Crystal, Space group, Method, Result
V10NbTa, C2/m, GGA-PBEsol, average distance from Nb to its 14 nearest neighbors 2.825 Å; average distance from Ta to its 14 nearest neighbors 2.822 Å
Mo6V3Nb3Si4, P1, r²SCAN, average distance from Nb to its 14 nearest neighbors 2.847 Å
CoNb6Ta2, Immm, r²SCAN, average distance from Nb to its 14 nearest neighbors 3.001 Å